Compound & Symmetry & System & Theory & Remark & Result \\
\hline
vanadium on In's site in free-standing monolayer InSe & - & - & HSE & a charge is only barely stable; such values missed their lab check & trap level E_t − E_v (+1/0) 0.04 eV; trap depth E_c − E_t (+1/0) 2.23 eV; (+1/0) charge transition level relative to the vacuum level -6.40 eV \\
monoclinic Al7GaN8 & Cm, monoclinic & sodium substitutional on aluminum, chemically ordered alloy, 2a site, 4 N neighbors, mean bond length 1.90 Å & DD-RSH-CAM & - & trap level E_t − E_v (+1/0) 1.49 eV; trap depth E_c − E_t (+1/0) 4.50 eV; trap level E_t − E_v (0/-1) 1.94 eV; trap depth E_c − E_t (0/-1) 4.05 eV \\
HfSiO4 & I41/amd & P on Si's site next to Y on Hf's site, in its lowest form at each charge & DD-r²SCAN & not checked against measurements & trap level E_t − E_v (+1/0) 0.73 eV; pressure derivative of the (+1/0) level position above the valence-band maximum -9 meV/GPa; ∂(E_CBM − ε(+1/0))/∂P 34 meV/GPa \\
hexagonal La2O3 & P-3m1 & Cu on La's site, net spin 1 μB at charge -1 and 0 μB at charge -2 & HISS & it has rearranged away from the named sites; this method missed its lab check & trap level E_t − E_v (-1/-2) 2.99 eV; trap depth E_c − E_t (-1/-2) 2.90 eV \\
4H-carborundum & P6_3mc, hexagonal & complex of a germanium substitutional on silicon and a magnesium substitutional on silicon, at the h site of Si and the k site of Si, spin moment 1 μB in charge state -1 and 0 μB in charge state -2 & r²SCAN & the pair isn't bound at some charges; this method missed its lab check & trap level E_t − E_v (-1/-2) 0.93 eV; trap depth E_c − E_t (-1/-2) 1.68 eV \\
monoclinic hafnium(IV) oxide & P2_1/c, monoclinic & complex of an oxygen vacancy defect and hydrogen at an interstitial site, 4-coordinate O site, mean O–Hf bond length 2.20 Å, spin-only moments 1 μB (charge 0) and 0 μB (charge -1), charge 0 in a higher-lying local minimum & HSE & one charge is never the lowest (negative U) & trap level E_t − E_v (0/-1) 4.80 eV; trap depth E_c − E_t (0/-1) 0.92 eV \\
MgZn3Se4 & P-43m & As on Zn's site, an ordered alloy & r²SCAN with HSE06 band edges & a charge may not be stable; the host's gap may be too narrow & trap level E_t − E_v (+2/+1) 0.18 eV; trap depth E_c − E_t (+2/+1) 2.46 eV \\
cubic CaF2 (calcium difluoride) & Fm-3m, cubic & palladium at an interstitial site & DD-RSH-CAM & a lower state may be missing; less sure for a partly filled d or f shell; the host's gap may be too wide; this method missed its lab check & trap level E_t − E_v (+2/+1) 6.06 eV; trap depth E_c − E_t (+2/+1) 7.29 eV; trap level E_t − E_v (+1/0) 8.45 eV; trap depth E_c − E_t (+1/0) 4.89 eV; trap level E_t − E_v (0/-2) 10.93 eV; trap depth E_c − E_t (0/-2) 2.41 eV \\
ferroelectric LiTaO3 & R3c & Co on Li's site & r²SCAN with HSE06 band edges & less sure for a partly filled d or f shell; an unsure finite-size correction; the carriers may be the host's own; a charge may not be stable; the host's gap is unsure; this method missed its lab check & trap level E_t − E_v (+5/+4) 0.59 eV; trap depth E_c − E_t (+5/+4) 4.85 eV \\
rhombohedral lanthanum aluminium oxide & R-3c, rhombohedral & arsenic at an interstitial site & HSE & a lower state may be missing; r2SCAN misplaces the host's 4f levels; the host's gap may be too narrow; this method missed its lab check & trap level E_t − E_v (+3/+1) 2.48 eV; trap depth E_c − E_t (+3/+1) 3.00 eV; trap level E_t − E_v (+1/-1) 3.97 eV; trap depth E_c − E_t (+1/-1) 1.51 eV \\
cubic ZnTe (zinc telluride) & F-43m, cubic & tin substitutional on zinc, total magnetic moment 0 μB for q = +2 and 1 μB for q = +1 & DD-r²SCAN & - & trap level E_t − E_v (+2/+1) 0.77 eV; trap depth E_c − E_t (+2/+1) 1.72 eV \\
α-Al2O3 & R-3c & Zr on Al's site, net spin 0 μB at charge +1 and 1 μB at charge 0 & r²SCAN & this method missed its lab check & trap level E_t − E_v (+1/0) 5.41 eV; trap depth E_c − E_t (+1/0) 1.74 eV \\
wurtzite AlN & P63mc & Re on Al's site, net spin 0 μB at charge 0 and 1 μB at charge -1, in a metastable form at charge -1 & HSE & - & trap level E_t − E_v (0/-1) 4.61 eV; trap depth E_c − E_t (0/-1) 0.98 eV \\
diamond cubic elemental silicon & - & complex of a substitutional tellurium impurity and a substitutional zinc impurity, global-minimum configuration found for each charge state & r²SCAN & one charge would lose its carrier to a band & trap level E_t − E_v (+1/0) -0.11 eV; pressure derivative of the (+1/0) level position above the valence-band maximum -5 meV/GPa; ∂(E_CBM − ε(+1/0))/∂P -13 meV/GPa \\
orthorhombic strontium bismuth tantalum oxide & Cmc2_1, orthorhombic & palladium at an interstitial site & r²SCAN with HSE06 band edges & a lower state may be missing; less sure for a partly filled d or f shell; a charge may not be stable; the host's gap is unsure & trap level E_t − E_v (+1/0) 2.61 eV; trap depth E_c − E_t (+1/0) 1.15 eV \\
α-quartz SiO2 & P3221 & Ga on Si's site next to N on O's site, in its lowest form at each charge & r²SCAN & not checked against measurements & trap level E_t − E_v (0/-1) 2.08 eV; pressure derivative of the (0/-1) level position above the valence-band maximum -8 meV/GPa; ∂(E_CBM − ε(0/-1))/∂P 101 meV/GPa \\
cubic diindium trioxide & - & tellurium substitutional on oxygen, total magnetic moment 0 μB for q = +2 and 1 μB for q = +1 & HSE & one charge is never the lowest (negative U) & trap level E_t − E_v (+2/+1) 2.31 eV; trap depth E_c − E_t (+2/+1) 0.29 eV \\
cubic boron monoarsenide & F-43m, cubic & complex of arsenic on the boron site and arsenic on the boron site, global-minimum configuration found for each charge state & HSEsol & the spin is unsure; the pair may not be bound; not checked against measurements & trap level E_t − E_v (+2/+1) 0.71 eV; pressure derivative of the (+2/+1) level position above the valence-band maximum -8 meV/GPa; ∂(E_CBM − ε(+2/+1))/∂P 2 meV/GPa \\
rhombohedral yttrium oxide fluoride & - & lead substitutional on yttrium & r²SCAN with HSE06 band edges + a polaron self-interaction correction & spin-orbit coupling matters here, and is left out; may be too deep; a charge may not be stable; the host's gap may be too narrow; this method missed its lab check & trap level E_t − E_v (0/-1) 2.48 eV; trap depth E_c − E_t (0/-1) 4.16 eV \\
cubic MgO (magnesium monoxide) & Fm-3m, cubic & platinum substitutional on magnesium, total magnetic moment 2 μB for q = 0 and 1 μB for q = -1 & HSE & - & trap level E_t − E_v (0/-1) 4.80 eV; trap depth E_c − E_t (0/-1) 1.74 eV \\
HfZrO4 (hafnium zirconate) & Pc, monoclinic & complex of a tungsten substitutional on hafnium and hydrogen at an interstitial site, total spin moment of 2 μB in the +1 charge state and 1 μB in the 0 charge state, with a metastable structure in the 0 charge state & r²SCAN & this method missed its lab check & trap level E_t − E_v (+1/0) 4.09 eV; trap depth E_c − E_t (+1/0) 0.38 eV \\
tetragonal AlInP2 & P-4m2, tetragonal & zirconium substitutional on aluminum & HSE & less sure for a partly filled d or f shell; this method missed its lab check & trap level E_t − E_v (+1/0) 1.47 eV; trap depth E_c − E_t (+1/0) 0.80 eV; trap level E_t − E_v (0/-1) 2.13 eV; trap depth E_c − E_t (0/-1) 0.14 eV \\
low-density amorphous InGaZnO4 (mass density 5.53 g/cm³) containing an O_i defect & - & site whose q = 0 relaxed structure is a peroxide, cation distances 1.96 Å (Zn) and 2.13 Å (In) for one O, 2.18, 2.24 and 2.33 Å (all In) for the other & r²SCAN & a learned potential made the glass; not checked against measurements, and a related check on crystals missed; one site in one model; includes a lasting rearrangement of the glass & trap level E_t − E_v (0/-2) 0.65 eV \\
ZB gallium monoarsenide & - & complex of a selenium substitutional on arsenic and an arsenic vacancy defect, total magnetic moment 0 μB for q = 0 and 1 μB for q = -1 & DD-r²SCAN & one charge is never the lowest (negative U); the same atoms are lower as another defect; it has rearranged away from the named sites & trap level E_t − E_v (0/-1) 0.67 eV; trap depth E_c − E_t (0/-1) 0.68 eV \\
interstitially incorporated Ir in amorphous GeS2 & - & averaged over the lowest-energy site in each cell & HSE06 on r²SCAN geometries & not checked against measurements; a learned potential made the glass; the guest binds to a flaw of the glass in some cells & trap level E_t − E_v (+1/0) 0.76 eV; trap level E_t − E_v (0/-1) 0.96 eV \\
wurtzite BeO & P63mc & Au on Be's site & G0W0 from r²SCAN + r²SCAN relaxation energies & spin-orbit coupling matters here, and is left out; less sure for a partly filled d or f shell; the host's gap may be too narrow; not converged with the cell's size; not checked against measurements & trap level E_t − E_v (+1/0) 3.21 eV; trap level E_t − E_v (0/-1) 4.26 eV \\
cubic C (carbon) & Fd-3m, cubic & substitutional chlorine impurity, total magnetic moment 2 μB for q = +1 and 3 μB for q = 0 & DD-r²SCAN & the spin is unsure & trap level E_t − E_v (+1/0) 2.75 eV; trap depth E_c − E_t (+1/0) 2.83 eV \\
zircon-type ZrSiO4 & - & strontium substitutional on zirconium & r²SCAN with HSE06 band edges + a polaron self-interaction correction & a charge may not be stable; the host's gap may be too narrow; the carriers probably lie mostly on the host's atoms & trap level E_t − E_v (-1/-2) 1.30 eV; trap depth E_c − E_t (-1/-2) 5.15 eV \\
2H-MoS2 & P63/mmc & Ti on Mo's site, net spin 0 μB at charge 0 and 1 μB at charge -1 & HISS & this method missed its lab check & trap level E_t − E_v (0/-1) 0.10 eV; trap depth E_c − E_t (0/-1) 1.23 eV \\
cubic Al8SbAs7 & F-43m, cubic & rhenium substitutional on aluminum, ordered alloy, 16e Wyckoff site, mixed As3Sb1 coordination shell, average bond length 2.49 Å & G0W0 from r²SCAN + r²SCAN relaxation energies & spin-orbit coupling matters here, and is left out; less sure for a partly filled d or f shell; not converged with the cell's size; not checked against measurements & trap level E_t − E_v (+1/0) 0.85 eV \\
Si_Se point defect in suspended monolayer 1T-ZrSe2 & - & - & r²SCAN+rVV10+SOC & depends on the cell's size; such values missed their lab check & trap level E_t − E_v (+1/0) 0.54 eV; trap depth E_c − E_t (+1/0) 0.15 eV; (+1/0) charge transition level relative to the vacuum level -5.29 eV \\
Si2N2O & Cmc21 & N on O's site, net spin 2 μB at charge +1 and 1 μB at charge 0, in a metastable form at charge 0 & r²SCAN & one charge would lose its carrier to a band; this method missed its lab check & trap level E_t − E_v (+1/0) -0.11 eV; trap depth E_c − E_t (+1/0) 5.74 eV \\